Computed values

Formula & System & Functional & Remark & Result \\
\hline
tricarbonyl(1,3-cyclohexadiene)ruthenium adsorbed on β-Si3N4(0001) with 6.0 NH2 and 6.0 NH per nm² & coverage 0.67 per nm², intact & r2SCAN+rVV10 & - & shortest nonbonded distance from O of the adsorbed species to H of the substrate surface 2.39 angstrom; largest change in Ru-C bond length on adsorption -0.010 angstrom \\
SiMe3(OMe) adsorbed on amorphous SiO2 with 4.1 Si-CH3 per nm² & coverage 0.69 per nm², intact & r2SCAN+rVV10 & one small patch, and a learned potential made the glass & shortest nonbonded distance from O of the adsorbed species to H of the substrate surface 2.32 angstrom; largest change in C-O bond length on adsorption 0.012 angstrom \\
acetylacetone (enol) adsorbed on TiN(111), with a full layer of NH in the places of the next N & coverage 1.08 per nm², intact & r2SCAN+rVV10 & an idealized termination & shortest nonbonded distance from O of the adsorbed species to H of the substrate surface 2.39 angstrom \\